At the r2SCAN+D3(BJ) level, C6H10Se6 [C2, No. 5] (at 6 GPa) shows a theoretical smallest direct gap of 1.048 eV.
According to r2SCAN+D3(BJ), C16H22Br6F2Sb2Sn [P-1, No. 2] has an electron effective mass of 2.17 electron masses.
According to EAM (force field), W5Ti4 [I4/mmm, No. 139] (+3.6% uniaxial strain along [100], other dimensions held) has an energy relative to the unstrained cell of 14.63 meV/atom and a uniaxial stress, positive in tension of 7.360 GPa.
At the DFT-PBEsol level, Mg2Hg4SeTe5 [Cm, No. 8] shows a formation energy of -0.39 eV per atom.